DFT results

At the CAM-B3LYP level, AgCsO in No. 139 shows a calculated smallest valence-to-conduction band gap at the same k-point of 5.618 eV, a G_H of 8.55 GPa, a VRH-averaged elastic modulus E of 22.90 GPa, an elastic stiffness coefficient c11 of 39.12 GPa, an elastic stiffness coefficient c12 of 16.35 GPa and an elastic stiffness coefficient c13 of 15.91 GPa.